Calculated properties

Within DD-r2SCAN, a substitutional Pd impurity at the Si site (Pd_Si) in zinc-blende Si0.5Ge0.5 (atomically ordered alloy, net magnetization 1 μB/cell (q = -1), 0 μB/cell (q = -2)) (remark: the spin is unsure; such values missed their lab check) is found to have a vertical optical ionization energy, electron to the conduction band, initial charge state -2 of 0.20 eV and a vertical PL energy, valence band hole captured by the defect at q = -2 of 0.90 eV. A substitutional Si impurity at the Hf site (Si_Hf) in monoclinic HfO2 (spin magnetic moments of 1 and 0 μB in charge states -1 and -2, respectively) was studied in r2SCAN (remark: such energies were too low in their lab check), where its vertical optical ionization energy, electron to the conduction band, initial charge state -2 equals 1.38 eV. Within HSE06, a substitutional As impurity at the N site (As_N) in beta-Si3N4 (N site with 3 Si ligands, mean bond length 1.74 Å, net spin moment 1 μB when the charge is -3 and 0 μB when it is -4) (remark: it has rearranged away from the named sites; one charge is never the lowest (negative U); an unsure charge correction; such energies were too low in their lab check) is found to have a vertical optical ionization energy, electron to the conduction band, initial charge state -4 of 1.73 eV and a vertical PL energy, valence band hole captured by the defect at q = -4 of 4.04 eV. A C vacancy (V_C) in 4H-SiC (No. 186) (C_k site, net magnetic moment 1 μB when the charge is -1 and 0 μB when it is -2) was studied in HISS (remark: one charge is never the lowest (negative U); this level is far from its measurements; such values missed their lab check), where its vertical optical ionization energy, electron to the conduction band, initial charge state -2 equals 1.28 eV and its vertical PL energy, valence band hole captured by the defect at q = -2 equals 2.40 eV. Within HISS, the K interstitial (K_i) in alpha-quartz SiO2 (No. 154) (total magnetic moment 1 μB for q = 0 and 0 μB for q = -1, metastable configuration at q = -1) (remark: one charge is never the lowest (negative U); such values missed their lab check) is found to have a vertical optical ionization energy, electron to the conduction band, initial charge state -1 of 5.28 eV and a vertical PL energy, valence band hole captured by the defect at q = -1 of 3.70 eV. Within r2SCAN, Hg on Zr's site in monoclinic ZrO2 (P21/c) (net spin 1 μB at charge -3 and 0 μB at charge -4) (remark: one charge is never the lowest (negative U); it has rearranged away from the named sites; such energies were too low in their lab check) is found to have a vertical optical ionization energy, electron to the conduction band, initial charge state -4 of 2.44 eV. The Rh interstitial (Rh_i) in wurtzite GaN (No. 186) (total magnetic moment 1 μB for q = 0 and 0 μB for q = -1, metastable configuration at q = 0) was studied in r2SCAN (remark: such energies were too low in their lab check), where its vertical optical ionization energy, electron to the conduction band, initial charge state -1 equals 0.93 eV and its vertical PL energy, valence band hole captured by the defect at q = -1 equals 1.43 eV. Interstitial Cl in diamond cubic Si (Fd-3m) (net spin 0 μB at charge +1 and 1 μB at charge 0) was studied in HSE06 (remark: depends on the cell's size; such energies were too low in their lab check), where its vertical optical ionization energy, electron to the conduction band, initial charge state 0 equals 0.10 eV, its vertical PL energy, valence band hole captured by the defect at q = 0 equals 1.04 eV and its vertical photoionization energy for hole emission from charge state +1 equals 1.10 eV.